According to PBEsol, Cd3Zn2S5 [R3m, no. 160] (remark: without LO-TO splitting) has a highest zone-center phonon frequency of 332 cm-1.
According to r2SCAN, In3Al2N3P2 [R3m, no. 160] (remark: without LO-TO splitting) has a highest zone-center phonon frequency of 724 cm-1.
At the PBEsol level, Ni4BC [P4/mmm, no. 123] (remark: without LO-TO splitting) shows a highest zone-center phonon frequency of 603 cm-1.
At the EAM (force field) level, MgAg2Al2 [C2/m, no. 12] (+3.6% biaxial strain parallel to (001)) (remark: doubtful: it relaxed to a cell whose proportions differ from the given one's by over 8%; without LO-TO splitting) shows a highest zone-center phonon frequency of 226 cm-1.
At the rev-vdW-DF2 level, BeS [P-3m1] (remark: without LO-TO splitting) shows a highest zone-center phonon frequency of 584 cm-1.
According to r2SCAN, GaAlBP3 [P3m1, no. 156] (remark: without LO-TO splitting) has a highest zone-center phonon frequency of 712 cm-1.
According to PET-OMat-S (machine-learned potential), FeMn3B2 [Fmm2, no. 42] (remark: without LO-TO splitting) has a highest zone-center phonon frequency of 595 cm-1.
According to PBEsol, Mg2SnSiN4 [I-42m, no. 121] (remark: without LO-TO splitting) has a highest zone-center phonon frequency of 775 cm-1.
According to BEEF-vdW, SrCa3Pt [Pm-3m, no. 221] (remark: without LO-TO splitting) has a highest zone-center phonon frequency of 191 cm-1.
According to PET-MAD-S 1.6 (machine-learned potential), Cs2SeI4 [I4/mmm, no. 139] (remark: without LO-TO splitting) has a highest zone-center phonon frequency of 137 cm-1.
According to r2SCAN, Li2TlSbO4 [I-42m, no. 121] (lattice fixed to that of Li2TlAsO4) (remark: without LO-TO splitting) has a highest zone-center phonon frequency of 719 cm-1.
According to r2SCAN, Y2ScAu3O6 [C2/m, no. 12] (remark: without LO-TO splitting) has a highest zone-center phonon frequency of 664 cm-1.
According to optB86b-vdW, Hf2InGa [P4/mmm] (remark: without LO-TO splitting) has a highest zone-center phonon frequency of 206 cm-1.
At the vdW-DF3-opt2 level, GeP2 (germanium diphosphide) [Pa-3, no. 205] (remark: without LO-TO splitting) shows a highest zone-center phonon frequency of 458 cm-1.
At the PBEsol level, Na2TeBr4I2 [C2/m, no. 12] (remark: without LO-TO splitting) shows a highest zone-center phonon frequency of 189 cm-1.
At the HISS level, LiFe2IO6 [R3, no. 146] (remark: without LO-TO splitting) shows a highest zone-center phonon frequency of 754 cm-1.